Cr₂Cu₂C in P4/mmm
functional: WC
remark: not the ground state; doubtful
DOS within ~0.2 eV of EF: 0.540 states/eV per atom
spin polarization ratio near the Fermi energy: -23.94 %
maximum local spin moment: 3.097 Bohr magnetons

CoNiAl₂ in P4/mmm
functional: PBE
DOS within ~0.2 eV of EF: 0.569 states/eV per atom
Fermi-surface average of vF: 3.787 10⁵ m/s

Co2ZrSi6 in P-3m1, -2% biaxial strain in the (11-20) plane
functional: TPSS
DOS within ~0.2 eV of EF: 0.312 states/eV per atom

CsCl-type MgPd in Pm3̄m, +1% [001] uniaxial strain
functional: PBEsol
DOS within ~0.2 eV of EF: 0.422 states/eV per atom
total energy per atom referenced to zero strain: -0.273 meV atom⁻¹
tension-positive uniaxial stress: -0.928 GPa

Ca₂AgSn in Amm2, -2.4% [001] uniaxial strain
functional: PBEsol
DOS within ~0.2 eV of EF: 0.572 states/eV per atom
tension-positive uniaxial stress: -0.909 GPa

cubic cobalt hexafluorozirconate, biaxial ε∥ = +2%, (110) plane
functional: PBEsol
DOS within ~0.2 eV of EF: 0.924 states/eV per atom
spin polarization ratio near the Fermi energy: -100 %
maximum local spin moment: 2.560 Bohr magnetons
total energy per atom referenced to zero strain: 4.604 meV atom⁻¹
mean in-plane normal stress in the tension-positive convention: 2.286 GPa

Mg₂PdZn in P4/mmm, -2% [110] uniaxial strain
functional: r2SCAN
DOS within ~0.2 eV of EF: 0.291 states/eV per atom

KAlRu₂O₆ in Imm2
functional: r²SCAN+rVV10
remark: doubtful: the average over energy may be far from the value at the Fermi level itself, and can even change the other way
DOS within ~0.2 eV of EF: 0.587 states/eV per atom

TiW in Cmmm, +3% biaxial strain in the (010) plane
functional: vdW-DF-cx
DOS within ~0.2 eV of EF: 1.544 states/eV per atom
Fermi-surface average of vF: 3.714 10⁵ m/s

Fe₂CoCu in Pmmm
functional: PBEsol
DOS within ~0.2 eV of EF: 0.932 states/eV per atom
Fermi-surface average of vF: 2.757 10⁵ m/s
spin polarization ratio near the Fermi energy: -36.44 %
maximum local spin moment: 2.405 Bohr magnetons

In4PSb3 in P3m1, -0.8% biaxial strain in the (0001) plane
functional: PBEsol
DOS within ~0.2 eV of EF: 0.054 states/eV per atom
total energy per atom referenced to zero strain: 1.260 meV atom⁻¹
mean in-plane normal stress in the tension-positive convention: -0.789 GPa

TiCrCSi in R3m, at 6 GPa
functional: PBE
DOS within ~0.2 eV of EF: 0.933 states/eV per atom
Fermi-surface average of vF: 2.337 10⁵ m/s

Bi₂RuFeO₆ in R3, biaxial ε∥ = -1%, (0001) plane
functional: PBEsol
remark: doubtful
DOS within ~0.2 eV of EF: 0.676 states/eV per atom
spin polarization ratio near the Fermi energy: 24.41 %

Pb₂ZrRuO₆ in P4/mmm
functional: PW91
DOS within ~0.2 eV of EF: 0.358 states/eV per atom
spin polarization ratio near the Fermi energy: -15.00 %
maximum local spin moment: 1.028 Bohr magnetons

RuNiCu in Fmm2
functional: AM05
DOS within ~0.2 eV of EF: 1.465 states/eV per atom
Fermi-surface average of vF: 2.539 10⁵ m/s

ordered Sn₀.₆Ge₀.₄ in P4/mbm, +1% [110] uniaxial strain, lateral dimensions fixed
functional: AM05
DOS within ~0.2 eV of EF: 0.473 states/eV per atom

cubic perovskite BaMoO₃ in Pm3̄m
functional: WC
DOS within ~0.2 eV of EF: 0.391 states/eV per atom

Sm-type lithium, -1% [0001] uniaxial strain
functional: LDA
DOS within ~0.2 eV of EF: 0.501 states/eV per atom
Fermi-surface average of vF: 7.538 10⁵ m/s

NbRuCoAl in P4mm, biaxial ε∥ = -1.6%, (001) plane
functional: LDA
DOS within ~0.2 eV of EF: 0.806 states/eV per atom
Fermi-surface average of vF: 2.748 10⁵ m/s

PbLaSn2O6 in R32
functional: r2SCAN
DOS within ~0.2 eV of EF: 0.135 states/eV per atom

LiCu₂P₂ in I4/mmm, +2.4% [001] uniaxial strain
functional: LDA
DOS within ~0.2 eV of EF: 0.178 states/eV per atom
total energy per atom referenced to zero strain: 4.647 meV atom⁻¹
tension-positive uniaxial stress: 4.400 GPa

CaIn₂Si₂ in P4mm
functional: rSCAN
remark: doubtful
DOS within ~0.2 eV of EF: 0.149 states/eV per atom

NiAs-type molybdenum mononitride, -1% [11̄00] uniaxial strain
functional: LDA
DOS within ~0.2 eV of EF: 0.454 states/eV per atom
Fermi-surface average of vF: 7.108 10⁵ m/s
total energy per atom referenced to zero strain: 1.618 meV atom⁻¹
tension-positive uniaxial stress: -5.244 GPa

BaSrNb2O6 in P4/mmm
functional: RPBE
DOS within ~0.2 eV of EF: 0.263 states/eV per atom